DFT results

ωB97M-V//ωB97X-D3(BJ) gives the gas-phase dissociative ionization e⁻ + InMe2(dmp) → InMe2 + dmp⁺ (rearranged) + 2 e⁻ (dmp: 3-dimethylaminopropyl) (remark: not checked against measurements) a thermochemical threshold energy at 0 K of 8.22 eV.
r2SCAN+rVV10//rev-vdW-DF2 predicts that IrCl(CO)2 adsorbed on Si-terminated IrSi(011) (axes b < a < c) (remark: the same calculation in rev-vdW-DF2 missed its lab check) has a formation energy (against Ir(s), CH4(g), H2O(g), HCl(g) and H2(g)) of 1.70 eV.
HSE06 ΔSCF gives an O atom (bonded to 2 Si at 1.63 to 1.64 Å with an angle of 139°; 2.6 Å from the defect's centre; 1.4 Å into the amorphous Si4O5N2 from the interface) at an O vacancy (charge 0; 1.3 Å into the amorphous Si4O5N2 from the interface) in a stack of Si4O5N2 on Si(001) (remark: atoms' shifts narrowly missed their lab check; one small model of the interface) a core-level O 1s binding-energy shift (relative to the same atom without the defect) of -0.28 eV.
LAK on r2SCAN geometries predicts that a Ga atom (bonded to 4 O at 1.81 to 1.87 Å) in amorphous Ga-Zn oxide (Ga:Zn = 1:1) (defect-free, quenched sample 2) (remark: such values missed their lab check; a learned potential made the glass) has a quadrupole coupling C_Q of ⁷¹Ga of 22.2 MHz.
CCSD(T)//ωB97X-D3(BJ) predicts that the gas-phase dissociative ionization e⁻ + BaF2 → BaF + F⁺ + 2 e⁻ (remark: not checked against measurements) has a thermochemical threshold energy at 0 K of 23.32 eV.
rev-vdW-DF2//r2SCAN+rVV10 gives the reaction MgH2* → Mg vacancy + MgH2(g) at a top Mg atom (originally bonded to 5 Cl) on MgCl2(10-14) facet (cell area 1.56 nm²) (remark: not checked against measurements) a desorption energy of the etch product of 2.44 eV.
B2GP-PLYP-D3(BJ)//ωB97X-D3(BJ) gives the gas-phase ion-pair formation e⁻ + Ta(NEt)F3 → TaF3⁻ + NEt⁺ (rearranged) + e⁻ (remark: not checked against measurements) a thermochemical threshold energy at 0 K of 12.20 eV.
r2SCAN with semicore states gives an O atom (bonded to 1 In and 3 Zn at 1.92 to 2.29 Å) (the lower in coupling of 2 such) in amorphous mixed oxide of indium, gallium and zinc in the atomic proportions 1:1:2 (undefected host, quenched structure no. 6) (remark: such values missed their lab check; a learned potential made the glass; the sign means little, as η is near 1) a quadrupole coupling C_Q of ¹⁷O of 2.04 MHz.
RPBE//rev-vdW-DF2 predicts that COOH(ads) on Ru(0001) precovered with cyclopentadienyl (Cp) groups at 1.3 per nm² (A = 1.59 nm²) (remark: the same calculation in rev-vdW-DF2 missed its lab check on clean surfaces; the clean surface's cell may differ in width) has a change in adsorption energy from the clean surface (positive if weaker) of 0.09 eV.
B2GP-PLYP-D3(BJ)//ωB97X-D3(BJ) predicts that the gas-phase dissociative electron attachment e⁻ + W(CO)4(CNMe) → W(CO)3(CNMe)⁻ + CO (CNMe: methyl isocyanide) (remark: not checked against measurements) has a thermochemical threshold energy at 0 K of 0.50 eV.
ωB97M-V//ωB97X-D3(BJ) gives the gas-phase dissociative electron attachment e⁻ + ZrCl2(OMe)2 → ZrCl2(OMe) + OCH3⁻ (remark: not checked against measurements) a thermochemical threshold energy at 0 K of 3.42 eV.
DD-r2SCAN predicts that the complex formed by a manganese substitutional on gallium and a gallium-site vacancy in wurtzite gallium mononitride (#186) (total spin moment of 5 μB in the 0 charge state and 4 μB in the -1 charge state) (remark: the spin is unsure; the carrier changes its orbital on the way; from an extrapolated curve; such barriers missed their lab check, and real ones can be far lower) has a classical capture barrier from the configuration-coordinate curves (electron capture at charge 0) of 0.73 eV.
r2SCAN+rVV10 gives the etch step HBr(g) → Br (on 1 Si) + H (on 1 N) (HBr splitting its H-Br bond, starting over Si and N) on bare (10-10) surface of β-Si3N4 (in-plane cell area of 1.32 nm²) a Br-H distance at the transition state (a bond that the reaction breaks) of 1.52 Å and a lower bound on the transition state's imaginary frequency of 541 cm-1.
DFT-PBEsol gives B at the bcc W Σ5 (210)[001] symmetric tilt GB (0.90 nm² per solute atom) (remark: only its sign in r2SCAN was checked against measurements) a Rice-Wang change in the work of separation per solute atom (negative if embrittling) (solute at its most stable site on either fracture surface) of 0.33 eV.
scalar-relativistic r2SCAN gives the Cr + Mo system (two neutral atoms in free space) (lowest-energy electronic state found) a highest occupied orbital energy (0.25 Å apart) of -6.24 eV, a highest occupied orbital energy (0.3 Å apart) of -5.52 eV, a highest occupied orbital energy (0.35 Å apart) of -5.08 eV, a highest occupied orbital energy (0.4 Å apart) of -5.77 eV, a highest occupied orbital energy (0.45 Å apart) of -4.57 eV and a highest occupied orbital energy (0.5 Å apart) of -3.19 eV.
ωB97X-D3(BJ) gives gaseous GaCl2(NH2)⁺ (doublet, cation of: amidodichlorogallium) a Hirshfeld charge on the Ga atom of 0.68 e, a Hirshfeld charge on each Cl atom of -0.06 e, a Hirshfeld charge on the amido ligand of 0.43 e, a Hirshfeld spin population on the Ga atom of 0.04, a Hirshfeld spin population on each Cl atom of 0.01 and a Hirshfeld spin population on the amido ligand of 0.95.
HISS gives a Si dangling bond (backed by two Si and one O) near the interface of Hf0.5Zr0.5O2/SiO2 on Si(001) (0.6 Å into the Si from interface 1, the upper (001) face of Si against SiO2, Fermi level at the VBM of Si, against H2 molecules) (remark: one site in one model; not checked against measurements) a formation energy from the H-passivated site (charge +1) of 0.83 eV, a formation energy from the H-passivated site (charge 0) of 1.34 eV and a formation energy from the H-passivated site (charge -1) of 3.02 eV.
transition-state theory on r2SCAN+rVV10 gives the reaction B-N + H2O → B-OH + H-N of one molecule with one B-N bond in amorphous SiBCN with 8% H (modelled as Si28B24N54C8H10) (at one 1.44 Å bond picked for a low product, with the attacked B bonded to 2 N and 1 C, and the leaving N to 1 H and 2 B at angles of 104° and 114° to the bond) (remark: not checked against measurements; the glass is a bond-switching model; this glass's gap and easiest reactions may be those of defects; may be several orders of magnitude too high; no tunnelling or back reaction) a log10 of the rate constant in s⁻¹ (once the molecule is beside the bond, 25 °C) of -9.1 and a log10 of the rate per bond in s⁻¹ (in equilibrium with the gas at 1 bar, 25 °C) of -14.4.
DFT-PBEsol gives the band of the Si-Si stretch of SiH3 bonded to Si (mixed with the motion of the slab's own bonds; one mode per cell) at the reacting site before the step SiH3* → SiH* + H2(g) (at two bonded surface atoms (Si-SiH3 and Si-H)) on otherwise H-saturated Si(110) surface (simulation cell of 1.3 nm²) (remark: less sure, as it couples to atoms that were held) a harmonic wavenumber of 443 cm-1.
HSE06 on r2SCAN+rVV10 geometries predicts that wurtzite-structure GaN containing 4.17 at.% zinc and 4.17 at.% zirconium relative to total cations (stress-free, single Ga44Zn2Zr2N48 special quasirandom structure, lowest-barrier path found without constraints for polarization reversal in 48 formula units) (remark: not checked against measurements) has a switching barrier of 106.0 meV per formula unit.
r2SCAN-D4/SMD//B3LYP-D4 predicts that aqueous-phase scission of the gallium–phosphorus bond in Ga(OH)2(H2O)-PH2 (a molecular model for GaP) by the OH⁻ ion (1 M etchant, +6 explicit H2O, hydrolytic cleavage) (remark: this method missed its lab check; the metal has fewer neighbors than in many solids, so may react far more easily than its film; the metal may hold too few waters; ωB97M-V's barriers on metals are below measured ones) has a Gibbs energy barrier at 25 °C (largest rise from the reactants or any minimum reached first) of 82.8 kJ/mol and a log10 of the Eyring rate per bond in s⁻¹ (25 °C, 1 mol/L of etchant) of -1.7.
ωB97M-V//PBE0-D3(BJ) gives the gas-phase reaction ZnCl(NHiPr) → ZnHCl + HN=CMe2 (remark: not checked against measurements) an activation enthalpy at 298 K (one step) of 161.8 kJ/mol, a Gibbs energy of activation at 298 K and 1 bar (one step) of 165 kJ/mol, a Gibbs energy of activation at 500 K and 1 bar (one step) of 166 kJ/mol and a Gibbs energy of activation at 700 K and 1 bar (one step) of 167 kJ/mol.
B2GP-PLYP-D3(BJ)//ωB97X-D3(BJ) gives the gas-phase dissociation MoO2Cl(NEtMe) → MoOCl(NEtMe) + O (remark: not checked against measurements; a ground state's spin is unsure) a bond dissociation energy at 0 K of 6.87 eV.
scalar-relativistic r2SCAN predicts that the Sb + Au system (two neutral atoms in free space) (lowest electronic state found, positive when Au carries the partial positive charge) has a dipole moment (1.5 Å apart) of 0.17 D, a dipole moment (1.6 Å apart) of 0.48 D, a dipole moment (1.8 Å apart) of 0.81 D, a dipole moment (2 Å apart) of 0.88 D, a dipole moment (2.2 Å apart) of 0.73 D and a dipole moment (2.4 Å apart) of 0.44 D.
HSE06 on r2SCAN geometries gives an O atom (bonded to 4 Ga; 3.12 Å from the defect) at an O vacancy (charge 0; the missing O was bonded to 2 Ga and 1 Zn; nearest metals Ga at 1.6 Å, Ga at 1.8 Å, Zn at 2.5 Å, Ga at 3.0 Å and Ga at 3.3 Å) in a-GaZnO (Ga:Zn = 5:1) (remark: such values missed their lab check; a learned potential made the glass) a quadrupole coupling C_Q of ¹⁷O of 3.42 MHz.
r2SCAN+rVV10 predicts that RuCp2 adsorbed on amorphous Al2O3 with 7.2 F per nm² (associative (non-dissociative) adsorption at 0.90 nm⁻²) (remark: one small patch, and a learned potential made the glass; the surface is metastable, as it has a lower form) has a net Bader charge on the adsorbate of 0.06 e and a vacuum level shift on adsorption of -1.04 eV.
RPBE on r2SCAN geometries predicts that a ruthenium interstitial in hafnium metal (#194) (remark: not checked against measurements) has a solution energy (against bulk Ru) of 1.51 eV.
DFT-r2SCAN predicts that N on O's site with added F near the interface of amorphous SiO2 on amorphous InGaZnO4 (model 2) (6.4 Å into the amorphous InGaZnO4 from interface 1) (remark: one site in one model; a metastable level in HSE06; the glass itself may hold the carrier; includes a wider rearrangement of the stack; an unsure charge correction; the same calculation in HSE06 missed its lab check) has a transition level above valence band of amorphous InGaZnO4 (+3/+2) of 1.30 eV.
DFT-r2SCAN gives the APB on (110) in ruthenium monoaluminide (#221) (displacement vector 1/2[1-11], after lateral sliding from the ideal structure, 2% in-plane biaxial tensile strain) (remark: rough) an expansion normal to the fault of 0.17 Å.
PBE0-D3(BJ)//ωB97X-D3(BJ) gives the O-loss channel forming RuOI⁻ in DEA to gaseous RuO2I (remark: not checked against measurements) a thermochemical threshold energy at 0 K of 2.22 eV.
LAK ΔSCF on r2SCAN geometries predicts that an added O atom (bonded to 4 Ti at 1.90 to 1.91 Å; 3.2 Å into the electrode from the electrode's outer plane) at interstitial O (3.2 Å into the electrode from the electrode's outer plane) in a stack of amorphous Al2O3 sandwiched between TiN(001) electrodes with 5.2 additional O atoms/nm² (remark: atoms' shifts narrowly missed their lab check; one small model of the interface; the stack has a lower, rebuilt form) has a core-level O 1s binding energy (from the Fermi level, calibrated to one measured line) of 530.27 eV.
CCSD(T)//PBE0-D3(BJ) gives the gas-phase reaction Pb(OH)2 → Pb(OH) + OH (remark: not checked against measurements) a bond dissociation enthalpy at 298 K of 329.8 kJ/mol.